Simulation summary

B substituting for Si on the film side of the interface between Si and amorphous Ti0.50Si0.50 (sample 9, site 5, coordinated by 7 Ti and 1 Si) by r2SCAN (VASP, relaxed) -> segregation energy from the bulk 0.0712 eV, shift of the electron barrier -0.0164 eV, volume added by the dopant -5.41 Å³
Sb-doped a-Ti0.62(Si,Ge)0.38/Si0.5Ge0.5 contact (sample 1, dopant on Ge site 2 in plane 1, next to 1 Ti, 2 Ge and 2 Si) by PET-MAD (a learned potential, unrelaxed) -> segregation energy from the bulk -0.726 eV
Sn substituting for Si on the film side of the interface between Si and amorphous Ti0.50Si0.50 (sample 17, site 11, coordinated by 7 Ti and 2 Si) by PET-MAD (a learned potential, unrelaxed) -> segregation energy from the bulk 1.23 eV
silicon contacted by amorphous Ti0.50Si0.50 (wide sample 1) with P in place of Si at site 8 of plane 5 (4 neighboring Si atoms) by r2SCAN (VASP, relaxed) -> segregation energy from the bulk -0.204 eV, shift of the electron barrier -0.348 eV, volume added by the dopant -3.51 Å³